Calculated properties

According to DFT (PBEsol), rhombohedral Hg2Zn2SSe3 [R3m] has a min. optical phonon freq. at Γ (imag. as negative) of 18.38 cm-1.
According to BEEF-vdW, Al5N2As3 [R3m] has a ΔEf of -0.41 eV per atom.
According to HISS+SOC, orthorhombic TaNb3AsP3 [Pmm2] has a volume per atom of 15.9 A^3/atom.
At the SevenNet-0+D3(BJ) (machine-learned potential) level, tetragonal KAlSiO4 [I-4] shows a ΔEf of -2.86 eV per atom. Experimentally, KAlSiO4 (kaliophilite) has a formation enthalpy of -2121.3 kJ/mol, or -3.1408 eV/atom (298 K).
According to PET-MAD-S 1.6 (machine-learned potential), orthorhombic Ca2HgSSe2 [Cmc21] has a B0 of 42 GPa.
At the SG4 level, tetragonal B2AsN [P-4m2] (+1.5% (001) biaxial strain, out-of-plane dimension fixed) shows a min. optical phonon freq. at Γ (imag. as negative) of 298.0 cm-1.
According to DFT (PBEsol), cubic Ba2AsTaO6 [Fm-3m] has a B0 of 152 GPa.
According to r2SCAN meta-GGA, tetragonal TaRuNiCu [I-4m2] has a volume per atom of 13.3 A^3/atom.
According to HSE06 hybrid DFT, cubic LiAgS [F-43m] has a min. optical phonon freq. at Γ (imag. as negative) of 145.6 cm-1.
At the HSE06 hybrid DFT level, orthorhombic Ga2AlBP4 [Amm2] shows a min. optical phonon freq. at Γ (imag. as negative) of 90.08 cm-1.
At the DFT (PBEsol) level, tetragonal SnSiGe2 [P-4m2] shows a volume per atom of 24.6 A^3/atom.
According to MACE-MPA-0 (machine-learned potential), monoclinic InAlS2 [C2/c] has a volume per atom of 26.9 A^3/atom.
At the DFT (PBEsol) level, MnNiCu2 [I-4m2] shows a ΔEf of 0.03 eV per atom.
At the r2SCAN+SOC level, tetragonal Pd4Se [P-421c] (-3% (001) biaxial strain, out-of-plane dimension fixed) shows a density of electronic states g(E) within roughly 0.2 eV on either side of the Fermi level of 0.424 states/eV per atom, a strain energy of 31.72 meV atom⁻¹ and a mean in-plane stress (negative in compression) of -11.62 GPa.
According to DFT (PBEsol), SrSnO3 [Cmcm] (+0.8% uniaxial strain along [100]) has a min. optical phonon freq. at Γ (imag. as negative) of 87.75 cm-1, an average electronic part of the relative permittivity of 4.399 and a polarization-averaged long-wavelength refractive index of 2.097.
According to DFT (PBEsol), monoclinic K2SnZn2Te4 [C2/m] has a min. optical phonon freq. at Γ (imag. as negative) of 39.91 cm-1.
At the r2SCAN+D4 level, trigonal BaSrAl2Ga2O8 [P-3] shows a total (electronic + ionic) dielectric constant of 13.6.
According to SevenNet-l3i5 (machine-learned potential), tetragonal MgLu3Y2 [P4/mmm] has a volume per atom of 29.4 A^3/atom.
According to MACE-MPA-0 (machine-learned potential), tetragonal TaCu2Al [P4mm] has a shear modulus (VRH average) of 62.14 GPa, a Hill-averaged Young's modulus of 163.9 GPa, an elastic stiffness c11 of 218.9 GPa, an elastic stiffness c12 of 119.6 GPa, an elastic stiffness c13 of 128.8 GPa and an elastic stiffness c33 of 171.2 GPa.
At the r2SCAN meta-GGA level, rhombohedral YCuO3 [R-3c] shows a ΔEf of -2.22 eV per atom.
At the r2SCAN meta-GGA level, trigonal Rh3Ag2Sb [P-3m1] (+2.4% (0001) biaxial strain, out-of-plane dimension fixed) shows a min. optical phonon freq. at Γ (imag. as negative) of 66.52 cm-1.
According to DFT (PBEsol), rhombohedral Mg5Se3Te2 [R3m] has a volume per atom of 28.9 A^3/atom.
At the BLYP+D3(BJ) level, GaSF [R3m] (at 8 GPa) shows a volume per atom of 16.8 A^3/atom.
At the DFT (PBEsol) level, hexagonal BaPdSb [P-6m2] shows a density of electronic states g(E) within roughly 0.2 eV on either side of the Fermi level of 0.706 states/eV per atom, a Fermi velocity averaged over the Fermi surface of 4.143 10⁵ m/s, a shear modulus (VRH average) of 20.46 GPa, a Hill-averaged Young's modulus of 54.89 GPa, an elastic stiffness c11 of 104.1 GPa and an elastic stiffness c12 of 71.80 GPa.